According to HSE06-D3(BJ)//r²SCAN+rVV10, the reaction O-H* + BCl3 → O-BCl2* + HCl (first ligand exchange) on Si(100)-(2×1), with one OH and one H on each dimer, and every OH on the same side of the row (1.18 nm² cell) (remark: not checked against measurements) has an adsorption energy before reaction (negative if bound) of -1.12 eV, a reaction energy (from the separated reactants to the separated products) of -0.73 eV, a reaction energy (from the separated reactants to the adsorbed products, before desorption) of -0.95 eV and a desorption energy of the gaseous product of 0.22 eV.